compound & symmetry & case & theory & remark & result \\
\hline
NbNiSn & P63/mmc & neutral Ni vacancy, 36-atom cell, from the pure elements & PET-OMat-S (machine-learned potential) & - & E$_{f}$ 0.85 eV \\
GaAl$_{5}$P$_{5}$As & P1, triclinic & - & HSE06 & - & V/N 20.9 Å^3/atom \\
Ca4Zn3Sn & R-3m & (10-10) surface, 7.5 Å film & HISS & - & mean density of states in a window of roughly ±0.2 eV centred on E$_{F}$ 0.550 states/eV per atom \\
MnPbAg$_{2}$Cl$_{6}$ & R$\bar{3}$, rhombohedral & (10$\bar{1}$0) surface plane, 7.7 Å film & r2SCAN & - & net magnetic moment μ 0.50 μB per atom \\
Pd2Ni5 & R-3m & - & r2SCAN & doubtful: it includes the strain energy of another functional's geometry & enthalpy of formation 0.08 eV/atom \\
BiSn$_{3}$Cu$_{4}$ & Pmm2, orthorhombic & Sb-for-Sn substitution (site 3 of 3), 16.7% Sb & PBEsol & - & mean density of states in a window of roughly ±0.4 eV centred on E$_{F}$ 0.352 states/eV per atom \\
LaAcS$_{4}$ & - & (010) film, about 8 Å thick (on the ordered crystal's own axes) & r2SCAN & - & ionization energy 4.54 eV \\
InKCs$_{2}$Cl$_{6}$ & Fm$\bar{3}$m, cubic & Hg-for-In substitution, 1 in 4 & r²SCAN+rVV10 & - & energy of substitution 4.32 eV \\